r²SCAN+U gives ZnFe5O9 in P21/c a shear modulus μ of 83 GPa and an elastic modulus of 219 GPa. DFT-r2SCAN gives ZrTa2C in Cmmm a shear modulus μ of 52 GPa and an elastic modulus of 142 GPa. r²SCAN+rVV10 predicts that Y2Ge3Te6 in C2/m has a shear modulus μ of 28 GPa and an elastic modulus of 68 GPa. DFT-r2SCAN gives KCdP in P63/mmc a shear modulus μ of 22 GPa and an elastic modulus of 55 GPa.